First-principles data

According to PET-MAD-S 1.6 (machine-learned potential), rhombohedral ordered AlAs0.2Sb0.8 in R3m has a shear modulus (Hill average) of 29.31 GPa, a Young's modulus (Hill average) of 74.38 GPa, an elastic constant C11 of 96.40 GPa, an elastic constant C12 of 34.50 GPa, an elastic constant C13 of 27.95 GPa and an elastic constant C33 of 109.1 GPa.
According to r2SCAN+D3(BJ), rhombohedral LuFClI in R3m has a shear modulus (Hill average) of 15.46 GPa, a Young's modulus (Hill average) of 40.00 GPa, an elastic constant C11 of 107.0 GPa, an elastic constant C12 of 51.91 GPa and an elastic constant C13 of 7.57 GPa.
At the PET-MAD-S 1.6 (machine-learned potential) level, rhombohedral Ti-Mo-Ag-Al compound Ti3Mo3AgAl in R3 shows a shear modulus (Hill average) of 70.96 GPa, a Young's modulus (Hill average) of 184.8 GPa, an elastic constant C11 of 255.0 GPa, an elastic constant C12 of 113.1 GPa, an elastic constant C13 of 108.6 GPa and an elastic constant C33 of 234.8 GPa.
At the MACE-MPA-0 (machine-learned potential) level, Na2YAgBr6 in R3 shows a shear modulus (Hill average) of 3.26 GPa, a Young's modulus (Hill average) of 8.88 GPa, an elastic constant C11 of 20.35 GPa, an elastic constant C12 of 11.52 GPa, an elastic constant C13 of 5.10 GPa and an elastic constant C33 of 14.77 GPa.
According to SevenNet-l3i5 (machine-learned potential), rhombohedral Ba-Ca-Pt-Al compound BaCaPtAl in R3m has a shear modulus (Hill average) of 4.16 GPa, a Young's modulus (Hill average) of 10.70 GPa, an elastic constant C11 of 38.34 GPa, an elastic constant C12 of 17.22 GPa, an elastic constant C13 of -0.55 GPa and an elastic constant C33 of 4.95 GPa.
At the MACE-MPA-0 (machine-learned potential) level, tetragonal Li7O2Cl3 in I4/mmm shows a shear modulus (Hill average) of 29.57 GPa, a Young's modulus (Hill average) of 74.02 GPa, an elastic constant C11 of 90.94 GPa, an elastic constant C12 of 26.49 GPa, an elastic constant C13 of 31.28 GPa and an elastic constant C33 of 86.89 GPa.
According to PET-OMat-S+D3(BJ) (machine-learned potential), orthorhombic MgZn2SSe2 in Cmc21 has a shear modulus (Hill average) of 23.28 GPa, a Young's modulus (Hill average) of 61.96 GPa, a highest zone-centre vibration of the computed cell of 352.0 cm⁻¹, a Poisson's ratio (Hill average) of 0.331, a longitudinal speed of sound in a polycrystal of 4.667 km/s and a transverse speed of sound in a polycrystal of 2.345 km/s.
At the PET-MAD-S 1.6 (machine-learned potential) level, SrAsPN4 in Cc shows a shear modulus (Hill average) of 63.12 GPa, a Young's modulus (Hill average) of 157.4 GPa, a Poisson's ratio (Hill average) of 0.247, a longitudinal speed of sound in a polycrystal of 6.503 km/s, a transverse speed of sound in a polycrystal of 3.772 km/s and an elastic Debye temperature of 525.4 K.
At the PET-OMAD-S (machine-learned potential) level, SrMgZn2Ga2 in P-3m1 shows a shear modulus (Hill average) of 28.56 GPa, a Young's modulus (Hill average) of 71.70 GPa, an elastic constant C11 of 105.9 GPa, an elastic constant C12 of 38.22 GPa, an elastic constant C13 of 21.86 GPa and an elastic constant C33 of 74.62 GPa.
According to DFT-LDA, CsZnAs in P-6m2 has a shear modulus (Hill average) of 24.11 GPa, a Young's modulus (Hill average) of 59.74 GPa, an elastic constant C11 of 91.00 GPa, an elastic constant C12 of 31.43 GPa and an elastic constant C13 of 13.27 GPa.
At the GGA-PBEsol level, Ba2Ag5LaSe5S in Cm shows a shear modulus (Hill average) of 21.01 GPa, a Young's modulus (Hill average) of 55.71 GPa, a Poisson's ratio (Hill average) of 0.326, a longitudinal speed of sound in a polycrystal of 3.509 km/s and a transverse speed of sound in a polycrystal of 1.785 km/s.
At the DFT-LDA level, LiAgTaNbO6 in R3 shows a shear modulus (Hill average) of 65.99 GPa, a Young's modulus (Hill average) of 173.0 GPa, an elastic constant C11 of 240.1 GPa, an elastic constant C12 of 95.76 GPa, an elastic constant C13 of 111.5 GPa and an elastic constant C33 of 255.0 GPa.
At the PET-OMat-S (machine-learned potential) level, tetragonal Zn-Co-Al compound ZnCo3Al2 in P4/mmm shows a shear modulus (Hill average) of 102.9 GPa, a Young's modulus (Hill average) of 256.9 GPa, an elastic constant C11 of 264.7 GPa, an elastic constant C12 of 123.3 GPa, an elastic constant C13 of 124.2 GPa and an elastic constant C33 of 258.8 GPa.
At the SevenNet-0 (machine-learned potential) level, orthorhombic Sr-Pt-Ni compound SrPtNi in Imma shows a shear modulus (Hill average) of 31.66 GPa, a Young's modulus (Hill average) of 85.75 GPa, a Poisson's ratio (Hill average) of 0.354, a longitudinal speed of sound in a polycrystal of 3.735 km/s, a transverse speed of sound in a polycrystal of 1.774 km/s and an elastic Debye temperature of 223.5 K.
According to PET-OMat-S (machine-learned potential), trigonal ScNi2P2 (scandium nickel phosphide) in P-3m1 has a shear modulus (Hill average) of 53.11 GPa, a Young's modulus (Hill average) of 140.6 GPa, an elastic constant C11 of 206.9 GPa, an elastic constant C12 of 95.42 GPa, an elastic constant C13 of 94.10 GPa and an elastic constant C33 of 214.3 GPa.
At the EAM (force field) level, monoclinic Pt-Pd-Au compound Pt10PdAu in C2/m shows a shear modulus (Hill average) of 56.61 GPa, a Young's modulus (Hill average) of 158.8 GPa, a highest zone-centre vibration of the computed cell of 176.5 cm⁻¹, an energy of mixing from Pt5Pd and Pt5Au in the Cmmm structure of 1.031 meV/atom, a Poisson's ratio (Hill average) of 0.403 and a longitudinal speed of sound in a polycrystal of 4.110 km/s.